First-principles data

compound, space group, case, method, result
ScMg4Ag, P4/mmm, -, r²SCAN, Néel temperature 76 K; asymptotic Curie temperature 184 K; bandwidth of the spin-wave dispersion 425 meV
Dy2OS2, P2_1/c, -, r²SCAN, polaron-renormalized electron effective mass 5.1 m0; hole-polaron mass m_pol 1.6 m0
MgCoFeO4, P4_122, -, r2SCAN+U, enthalpy of formation -1.9 eV per atom
inverse perovskite Yb3PbO, -, conduction electrons, HSE06+SOC, peak thermoelectric power factor per relaxation time at 300 K 19 ×10¹⁰ W/(m K² s); peak thermoelectric power factor per relaxation time at 600 K 28 ×10¹⁰ W/(m K² s); peak thermoelectric power factor per relaxation time at 900 K 28 ×10¹⁰ W/(m K² s)
MnNi2Au, P4/mmm, -, r²SCAN, main component V_zz of the EFG tensor at Au 1.39 ×10²¹ V/m²; (V_xx − V_yy)/V_zz at the Au site 0.00; Au quadrupolar coupling magnitude 18.4 MHz; frequency of the uppermost Au NQR line 9.22 MHz
NaBeVSe3, Cmcm, -, r2SCAN+SOC, magneto-crystalline anisotropy energy density K_MCA 0.084 MJ/m³; magnetic anisotropy energy (MAE) 0.064 meV per magnetic atom
ilmenite-type LiNbO3, R-3, -, r²SCAN, hole-polaron mass m_pol 6.8 m0
BaIr2In8, C2/m, -, r²SCAN, Ir quadrupolar coupling magnitude 47.2 MHz; frequency of the uppermost Ir NQR line 25.4 MHz